When K2AuSb (space group Cmcm) is calculated with HSEsol, the atomic volume is 33.2 Å³ per atom.